DFT results

| formula | space group | system | functional | remark | result |
|---|---|---|---|---|---|
| ZrNbV2N4 | P4/mmm | - | PET-OMat-S (machine-learned potential) | without LO-TO splitting | top zone-centre optical mode 615 cm-1 |
| Fe3B | Pnma | +1.5% uniaxial strain along [001] | GGA-PBEsol | - | net spin moment 1.25 Bohr magnetons per atom |